1. uncovered (111) face of iridium, C atom (in C7H9; bonded to H and 2 C, and to Ir of the surface; C-C 1.44 to 1.48 Å, C-surface Ir 2.19 Å; one of 3 alike) of the adsorbed product of the step Ru(EtCp)2 → Ru(EtCp)* + EtCp*, adsorbed at a surface density of 0.98 × 10¹⁴ per cm²: RPBE ΔSCF on r2SCAN+rVV10 geometries (remark: its lab check passed, but had no case like this; the product may have lower forms) C 1s binding energy (referenced to the Fermi level, calibrated to one measured line) 284.24 eV